Calculated properties

Calculations on Hf2PdCu (space group P4/mmm) with rev-vdW-DF2 yield a theoretical VBM–CBM gap of 0.0 eV. Calculations on the (11-20) Zn<sub>2</sub>Au<sub>4</sub>YMg surface (space group R-3m, no. 166) (11.2 Å thick film) with r²SCAN yield a theoretical VBM–CBM gap of 0.0 eV. With r²SCAN, we obtain for the (11-20) ordered In<sub>0.6</sub>Al<sub>0.4</sub>Sb surface (space group R3m, no. 160) (9.0 Å thick film) a theoretical VBM–CBM gap of 1.1 eV. Calculations on HgZn2CdS4 (space group Pm) with HSE06 yield a theoretical VBM–CBM gap of 1.8 eV. Calculations on the (001) Pt<sub>4</sub>La<sub>3</sub>Ge<sub>2</sub> surface (space group C2/m, no. 12) (16.5 Å thick film) with GGA-PBEsol yield a theoretical VBM–CBM gap of 0.0 eV. Calculations on a free-standing 2D crystal of GaInSTe (space group R3m, no. 160) (2-layer) with optB88-vdW yield a theoretical VBM–CBM gap of 0.9 eV. With HSE06, we obtain for the (001) surface of PtPd2Cu (space group Cmcm) (3.8 Å film) a theoretical VBM–CBM gap of 0.0 eV. Calculations on TbRh2Ge2 (space group I4/mmm) with r²SCAN yield a theoretical VBM–CBM gap of 0.0 eV. Calculations on the (010) CaP<sub>4</sub> surface (space group P2<sub>1</sub>/c, no. 14) (7.7 Å thick film) with HSE06 yield a theoretical VBM–CBM gap of 1.4 eV. Calculations on La<sub>2</sub>Si<sub>2</sub>O<sub>7</sub> (space group P4<sub>3</sub>2<sub>1</sub>2, no. 96) with DD-RSH-CAM yield a theoretical VBM–CBM gap of 8.1 eV. Calculations on the (110) AuPd<sub>2</sub>Ca<sub>3</sub> surface (space group P4/mmm, no. 123) (9.9 Å thick film) with HSE06 yield a theoretical VBM–CBM gap of 0.0 eV. With HSE06, we obtain for a (110)-cut slab of CuAuYMg (slab thickness of about 7 Å) a theoretical VBM–CBM gap of 0.0 eV. Calculations on the (11-20) Al<sub>4</sub>Cu surface (space group R-3m, no. 166) (11.2 Å thick film) with HISS yield a theoretical VBM–CBM gap of 0.0 eV. With N12-SX, we obtain for a free-standing 2D crystal of PtHf<sub>4</sub>S<sub>10</sub> (space group C2/m, no. 12) (2-layer) a theoretical VBM–CBM gap of 2.2 eV. With HSE06, we obtain for Zn<sub>3</sub>SeTe<sub>2</sub> (space group Cc, no. 9) a theoretical VBM–CBM gap of 2.1 eV. Calculations on a (100)-cut slab of AlScGe (slab thickness of about 8 Å, indexed in the ordered cell, Al atoms nearest the surface replaced with Tl) with HSE06 yield a theoretical VBM–CBM gap of 0.0 eV.